Simulation summary

Calculations on the (11-20) surface of K4ZnP2 (R-3m) (5.7 Å film) with r²SCAN yield a specific surface energy of 0.28 J/m2. Measurements on In (I4/mmm) find a mean surface energy of 0.63 J/m² (generally measured just below melting point). Calculations on In (001) (I-43d) (7.3 Å thick film) with r²SCAN yield a specific surface energy of 0.44 J/m2. Calculations on Cd₂SeTe (11-20) (P3m1) (4.5 Å thick film) with GGA-PBEsol (remark: doubtful: it includes the strain energy of another functional's geometry) yield a specific surface energy of 0.22 J/m2. Experiment gives Al (Fm-3m) a mean surface energy of 0.98 J/m². With PET-OMAD-S (machine-learned potential), we obtain for dhcp Al (0001) (7.1 Å thick film) a specific surface energy of 0.97 J/m2. Calculations on the (100) facet of titanium niobium silicide (TiNbSi₂) (Immm) (5.4 Å thick film) with GGA-PBEsol (remark: doubtful: it includes the strain energy of another functional's geometry) yield a specific surface energy of 2.27 J/m2. Calculations on the (010) surface of In3AlAs4 (Cm) (10.5 Å film) with GGA-PBEsol (remark: doubtful: it includes the strain energy of another functional's geometry) yield a specific surface energy of 0.59 J/m2. As measured, Si3N4 (phase not stated) has a mean surface energy of 1.8 J/m² (clean powder surface). With PET-OMAD-S (machine-learned potential), we obtain for β-Si₃N₄ (0001) (5.9 Å thick film) a specific surface energy of 2.75 J/m2. Calculations on rock-salt SrSe (110) (6.6 Å thick film) with PET-OMat-S (machine-learned potential) yield a specific surface energy of 0.74 J/m2. Calculations on the (001) facet of lithium indium oxide (LiInO₂) (I4₁/amd) (4.8 Å thick film) with GGA-PBE yield a specific surface energy of 0.74 J/m2. Calculations on C40 VSi₂ (0001) (P6₄22) (6.3 Å thick film) with MACE-MPA-0 (machine-learned potential) yield a specific surface energy of 1.87 J/m2. With GGA-PBE, we obtain for the (010) facet of tantalum oxide (Ta₂O₅) (Cmmm) (19.5 Å thick film) (remark: doubtful: it includes the strain energy of another functional's geometry) a specific surface energy of 0.62 J/m2. With GGA-PBE, we obtain for B2 RhAl (110) (4.2 Å thick film) a specific surface energy of 1.95 J/m2. Calculations on the (010) surface of TiTaSiGe (Cm) (3.6 Å film) with PET-OMat-S (machine-learned potential) yield a specific surface energy of 1.64 J/m2. With PET-OMAD-S (machine-learned potential), we obtain for C16 Zr₂Ni (101) (4.1 Å thick film) a specific surface energy of 1.78 J/m2. Calculations on the (11-20) surface of GaAlNAs (P3m1) (3.5 Å film) with GGA-PBE yield a specific surface energy of 0.03 J/m2. Experimentally, ZrO2 (monoclinic, P21/c) has a mean surface energy of 3.4 J/m² (surface enthalpy, anhydrous surface, averaged over facets, calorimetry on nanoparticles). With SevenNet-0 (machine-learned potential), we obtain for the (001) surface of cotunnite-type ZrO2 (Pnma) (6.5 Å film) a specific surface energy of 0.73 J/m2. With PET-MAD-S 1.6 (machine-learned potential), we obtain for FeB-type HfSi (100) (3.5 Å thick film) a specific surface energy of 2.58 J/m2. With GGA-PBEsol, we obtain for In₅PAs₃Sb (11-20) (R3m) (6.5 Å thick film) a specific surface energy of 0.54 J/m2. With DFT-LDA, we obtain for the (0001) facet of Ni-In compound Ni₂In₃ (P-3m1) (15.7 Å thick film) a specific surface energy of 1.33 J/m2. With GGA-PBE, we obtain for the (010) facet of lautite (CuAsS) (7.5 Å thick film) (remark: doubtful: it includes the strain energy of another functional's geometry) a specific surface energy of 0.41 J/m2. With DFT-LDA, we obtain for the (110) facet of potassium fluoride (KF) (Fm-3m) (9.4 Å thick film) (remark: doubtful: it includes the strain energy of another functional's geometry) a specific surface energy of 0.55 J/m2. With GGA-PBEsol, we obtain for the (100) facet of sodium vanadium oxide (Na₃VO₄) (I-42m) (12.5 Å thick film) a specific surface energy of 0.77 J/m2. Calculations on NiAs-type SnCu (10-10) (3.5 Å thick film) with r²SCAN (remark: doubtful: it includes the strain energy of another functional's geometry) yield a specific surface energy of 0.74 J/m2. With PET-OMAD-S (machine-learned potential), we obtain for Ti₂CN (010) (Cmmm) (4.2 Å thick film) a specific surface energy of 1.78 J/m2. Calculations on the (11-20) facet of indium aluminum nitride (InAlN₂) (P3m1) (8.3 Å thick film) with r²SCAN yield a specific surface energy of 1.49 J/m2. With PET-OMAD-S (machine-learned potential), we obtain for the (100) surface of SnBi (I-4m2) (18.6 Å film) a specific surface energy of 0.30 J/m2. In experiments on TaC (phase not stated), the mean surface energy is 1.29 J/m² (1373 K). Calculations on rock-salt TaC (110) (15.7 Å thick film) with GGA-PBEsol yield a specific surface energy of 3.59 J/m2. Calculations on the (001) surface of rock-salt LiCl (Fm-3m) (10.3 Å film) with PET-OMat-S (machine-learned potential) yield a specific surface energy of 0.12 J/m2. Calculations on the (11-20) facet of Ni-Ru compound NiRu (R-3m) (3.9 Å thick film) with GGA-PBE yield a specific surface energy of 2.53 J/m2. Calculations on SnGe₄Se₂Te₃ (010) (Cm) (6.2 Å thick film) with GGA-PBE (remark: doubtful: it includes the strain energy of another functional's geometry) yield a specific surface energy of 0.31 J/m2. With GGA-PBEsol, we obtain for the (11-20) surface of Ta2CS (R-3m) (11.3 Å film) a specific surface energy of 2.33 J/m2. Calculations on hexagonal close-packed Rh (11-20) (5.5 Å thick film) with MEAM (force field) yield a specific surface energy of 2.89 J/m2.